harmonic transition-state theory on r2SCAN+rVV10//rev-vdW-DF2 gives the surface reaction N2H4(ads) → 2 NH2(ads) on Ru(0001) with NH preadsorbed at a coverage of 9.8 nm⁻² (1.02 nm² of surface per periodic cell) (remark: the same calculation in rev-vdW-DF2 missed its lab check on clean surfaces' barriers; the barrier may be too high, as the path starts above the reactants' lowest state; the layer rearranges into a higher form than its reference, and a lower one may exist; any barrier to entering the layer is left out) a log10 of the reactive sticking coefficient at 300 °C, neglecting site blocking by the layer of -1.2. harmonic transition-state theory on rev-vdW-DF2 predicts that the reaction Rh(cod)(Cp)* → Rh(cyclo[CCHCHCHCH])(cod)* + H* on Rh(111) precovered with 10.2 H per nm² (1.57 nm² cell, cod: 1,5-cyclooctadiene) (remark: this method missed its lab check on clean surfaces' barriers; the barrier may be too high, as the path starts above the reactants' lowest state; any barrier to entering the layer is left out; may be too fast, as any rise to the separated fragments isn't counted) has a log10 of the reactive sticking coefficient at 300 °C, neglecting site blocking by the layer of 0.0. harmonic transition-state theory on optB88-vdW//rev-vdW-DF2 predicts that the reaction Cu(acac)2* → Cu(acac)* + acac* on Al-terminated θ-CuAl2(001) precovered with 3.8 CH3 per nm² (1.83 nm² cell, acac: acetylacetonate) (remark: the same calculation in rev-vdW-DF2 missed its lab check on clean surfaces' barriers; the barrier may be far too high, as the path may not begin at the reactant's lowest pose; the surface itself rearranges; the layer rearranges into a higher form than its reference, and a lower one may exist; the search may have missed a lower arrangement of the layer; an earlier saddle may be higher; may be too fast, as any rise to the separated fragments isn't counted) has a log10 of the reactive sticking coefficient at 300 °C, neglecting site blocking by the layer of 0.0. harmonic transition-state theory on r2SCAN+rVV10//rev-vdW-DF2 predicts that the reaction Ir(EtCp)(chd)* → Ir(cyclo[C(CHCH3)CHCHCHCH])(chd)* + H* on Ir(111) precovered with 7.4 O per nm² (1.61 nm² cell, chd: 1,3-cyclohexadiene) (remark: the same calculation in rev-vdW-DF2 missed its lab check on clean surfaces' barriers; the barrier may be too high, as the path starts above the reactants' lowest state; any barrier to entering the layer is left out; may be too fast, as any rise to the separated fragments isn't counted) has a log10 of the reactive sticking coefficient at 300 °C, neglecting site blocking by the layer of -0.3. harmonic transition-state theory on RPBE//rev-vdW-DF2 gives SiO(ads) → O(ads) + Si(ads) on Mo(110) with 10.7 O atoms per nm² preadsorbed (1.12 nm² of surface per periodic cell) (remark: the layer has a lower arrangement that the search missed; the saddle has no imaginary mode on a rigid slab; the layer rearranges into a higher form than its reference, and a lower one may exist; any barrier to entering the layer is left out) a log10 of the reactive sticking coefficient at 300 °C, neglecting site blocking by the layer of 0.0. harmonic transition-state theory on r2SCAN+rVV10//rev-vdW-DF2 gives the decomposition of adsorbed Al(acac)I2 to adsorbed Al(acac)I plus one I adatom on the Al/Co termination of CoAl(110) (acac: acetylacetonate) (remark: the same calculation in rev-vdW-DF2 missed its lab check on barriers; the barrier may be far too high, as the path may not begin at the reactant's lowest pose; the slab's lower magnetic state isn't used) a log10 of the reactive sticking coefficient at 300 °C of 0.0. harmonic transition-state theory on r2SCAN+rVV10//rev-vdW-DF2 gives H–I bond cleavage (HI* → H* + I*) on the O-covered (14.5 atoms/nm²) Si termination of tetragonal MoSi2(112) (1.24 nm² of surface per periodic cell) (remark: the same calculation in rev-vdW-DF2 missed its lab check on clean surfaces' barriers; the layer has a lower arrangement that the search missed; the surface itself rearranges; may include a further rebuilding of the surface; any barrier to entering the layer is left out) a log10 of the reactive sticking coefficient at 300 °C, neglecting site blocking by the layer of 0.0. harmonic transition-state theory on RPBE//rev-vdW-DF2 gives the dissociation of Al(CH3)3* into Al(CH3)2* and CH3* on the Al/Ni-terminated NiAl(110) surface precovered with 22.4 Ni atoms per nm² (0.94 nm² of surface per periodic cell) (remark: the surface itself rearranges; may be too fast, as any rise to the separated fragments isn't counted) a log10 of the reactive sticking coefficient at 300 °C of 0.0. harmonic transition-state theory on optB88-vdW//rev-vdW-DF2 predicts that the surface reaction TiF4(ad) → TiF3(ad) + F(ad) on the Si termination of C54-TiSi2(111) in the presence of 17.6 preadsorbed Ti atoms per nm² (1.36 nm² of surface per periodic cell) (remark: the same calculation in rev-vdW-DF2 missed its lab check on clean surfaces' barriers; the saddle has no imaginary mode on a rigid slab; may be too fast, as any rise to the separated fragments isn't counted) has a log10 of the reactive sticking coefficient at 300 °C of 0.0.